With r²SCAN, we obtain for Rb2HgO2 (I4/mmm) a crystallographic density D<sub>x</sub> of 5.44 g/cm3 and an energy above the convex hull of competing phases of -237 meV per atom.
As measured, Lu2O3 (Ia-3) has a density of 9.42 g/cm³ (theoretical density). With r²SCAN, we obtain for Lu<sub>2</sub>O<sub>3</sub> (R-3c, rhombohedral) a crystallographic density D<sub>x</sub> of 9.72 g/cm3, an energy above the convex hull of competing phases of 44 meV per atom and a cohesive energy E<sub>c</sub> of 7.25 eV/atom.
Calculations on TaMoSe<sub>2</sub>S<sub>2</sub> (P-6m2, hexagonal) with rev-vdW-DF2 yield a crystallographic density D<sub>x</sub> of 6.94 g/cm3, an energy above the convex hull of competing phases of -3 meV per atom and a Fermi-level density of states of 0.47 per eV per atom.
Measurements on TiO (C2/m) find a density of 4.93 g/cm³ (α, monoclinic, theoretical density). Measurements on TiO (cubic, Fm-3m) find a cohesive energy of 6.42 eV per atom (atomization enthalpy at 298 K, thermochemical cycle). With r2SCAN+rVV10, we obtain for α-TiO (C2/m, monoclinic) a crystallographic density D<sub>x</sub> of 4.99 g/cm3, an energy above the convex hull of competing phases of 64 meV per atom, a cohesive energy E<sub>c</sub> of 6.69 eV/atom and a Fermi-level density of states of 0.14 per eV per atom.